{"compound": "amorphous HfO2 film surface with an areal OH density of 6.7/nm²", "system": "tetrakis(dimethylamido)hafnium adsorbed on a full inhibitor layer of pinacolborane (bound by HBpin + H* → BC6H12O2* + H2; 3.3 per nm²), 1.19 nm² cell", "method": "rev-vdW-DF2//r2SCAN+rVV10", "remark": "not checked against measurements; one patch of a glass that a learned potential made", "ΔE_ads for the molecularly adsorbed state (negative = stable) [eV]": -0.60}
{"compound": "amorphous SiO2 with 4.1 OH per nm²", "system": "bis(hexafluoroacetylacetonato)copper adsorbed, 2.90 nm² cell", "method": "rev-vdW-DF2//r2SCAN+rVV10", "remark": "not checked against measurements; one patch of a glass that a learned potential made; the slab has a lower form", "ΔE_ads for the molecularly adsorbed state (negative = stable) [eV]": -1.10}